Na2PtS2 [#36] by the Wannier-Mott model (on r²SCAN's masses and permittivity) → exciton Bohr radius (Wannier-Mott model) 4.1 Å, exciton binding energy Eb (Wannier–Mott model) 0.328 eV
NaInSe2 [#166] by the Wannier-Mott model (on r²SCAN's masses and permittivity) → exciton Bohr radius (Wannier-Mott model) 13.5 Å, exciton binding energy Eb (Wannier–Mott model) 0.083 eV
Pb2InBr5 [#140] by the Wannier-Mott model (on r²SCAN's masses and permittivity) → exciton Bohr radius (Wannier-Mott model) 8.0 Å, exciton binding energy Eb (Wannier–Mott model) 0.157 eV
Al3PS3 [#8] by the Wannier-Mott model (on r²SCAN's masses and permittivity) → exciton Bohr radius (Wannier-Mott model) 9.3 Å, exciton binding energy Eb (Wannier–Mott model) 0.147 eV
MgMo3S4 [#1] by the Wannier-Mott model (on r²SCAN's masses and permittivity) → exciton Bohr radius (Wannier-Mott model) 7.6 Å, exciton binding energy Eb (Wannier–Mott model) 0.085 eV
Li2Sn2S3 [#166] by the Wannier-Mott model (on r²SCAN's masses and permittivity) → exciton Bohr radius (Wannier-Mott model) 38.2 Å, exciton binding energy Eb (Wannier–Mott model) 0.019 eV
Ag7(PO4)Te2 [#146] by the Wannier-Mott model (on r²SCAN's masses and permittivity) → exciton Bohr radius (Wannier-Mott model) 15.2 Å, exciton binding energy Eb (Wannier–Mott model) 0.080 eV
LiBiO3 [R3c] by the Wannier-Mott model (on r²SCAN's masses and permittivity) → exciton Bohr radius (Wannier-Mott model) 8.0 Å, exciton binding energy Eb (Wannier–Mott model) 0.142 eV
InGa2P4H3 [#36] by the Wannier-Mott model (on r²SCAN's masses and permittivity) → exciton Bohr radius (Wannier-Mott model) 30.4 Å, exciton binding energy Eb (Wannier–Mott model) 0.032 eV
AgZn4Te4Br [#160] by the Wannier-Mott model (on r²SCAN's masses and permittivity) → exciton Bohr radius (Wannier-Mott model) 40.5 Å, exciton binding energy Eb (Wannier–Mott model) 0.025 eV
dimercury dichloride [#160] by the Wannier-Mott model (on r²SCAN's masses and permittivity) → exciton Bohr radius (Wannier-Mott model) 11.7 Å, exciton binding energy Eb (Wannier–Mott model) 0.132 eV
InAlN2 [I-42d] by the Wannier-Mott model (on r²SCAN's masses and permittivity) → exciton Bohr radius (Wannier-Mott model) 20.6 Å, exciton binding energy Eb (Wannier–Mott model) 0.063 eV
Na2Zn3As2Te [#186] by the Wannier-Mott model (on r²SCAN's masses and permittivity) → exciton Bohr radius (Wannier-Mott model) 66.5 Å, exciton binding energy Eb (Wannier–Mott model) 0.013 eV
K2HgSnTe4 [#121] by the Wannier-Mott model (on r²SCAN's masses and permittivity) → exciton Bohr radius (Wannier-Mott model) 15.7 Å, exciton binding energy Eb (Wannier–Mott model) 0.063 eV
chalcopyrite copper aluminium diselenide by the Wannier-Mott model (on r²SCAN's masses and permittivity) → exciton Bohr radius (Wannier-Mott model) 31.1 Å, exciton binding energy Eb (Wannier–Mott model) 0.034 eV
Sr2BiAlO6 [R-3] by the Wannier-Mott model (on r²SCAN's masses and permittivity) → exciton Bohr radius (Wannier-Mott model) 5.6 Å, exciton binding energy Eb (Wannier–Mott model) 0.275 eV